Computed values

formula & space group & functional & result \\
\hline
LiCuZrSe3 & P2_1/m & r2SCAN meta-GGA & number of electrons in occupied 3d states per Cu atom 9.7; mean energy of the filled copper 3d states measured from the valence band edge -2.59 eV; number of electrons in occupied 4d states per Zr atom 2.7; number of electrons in occupied 4p states per Se atom 4.7; mean energy of the filled selenium 4p states measured from the valence band edge -3.16 eV \\
Hf2Rh5GaB2 & P4/mbm & r2SCAN meta-GGA & number of electrons in occupied 4p states per Ga atom 2.3; DOS-weighted average of E − EF over occupied Ga 4p states -4.02 eV; number of electrons in occupied 2p states per B atom 2.5; DOS-weighted average of E − EF over occupied B 2p states -5.01 eV \\